When O in the Σ5 (001) twist grain boundary of BCC Mo (Γ = 1/0.99 atoms/nm²) is calculated with PBEsol (remark: the same calculation in r2SCAN missed its lab check), the minimum segregation energy over all sites, relative to an interstitial site in bulk Mo (negative if bound) is -2.57 eV.
We ran PBEsol on O segregant at the Ti-terminated Mo(110)/TiN(111) coincidence interface (one impurity atom per 0.98 nm², near-coincidence match of 14:13 surface cells, in-plane rotation 0.8°, misfit accommodated by straining TiN 0.2% and -2.7%) (remark: not checked against measurements; an idealized interface, with no sites tried inside the TiN) and found that its minimum segregation energy over all sites, relative to an interstitial site in bulk Mo (negative if bound) is -3.18 eV.
We ran r²SCAN on O at the Mo/TaN coincidence phase boundary, (110) plane of Mo against the N-terminated (0001) plane of WC-type TaN (most stable interstitial site, solute density one per 1.05 nm², cells matched 15:14 at the surfaces, in-plane twist 0.4°, TaN strains 1.4% and -0.7%) (remark: not checked against measurements; an idealized interface, with no sites tried inside the TaN) and found that its segregation energy with respect to the interstitial solute in bulk Mo (negative if bound) is -2.38 eV.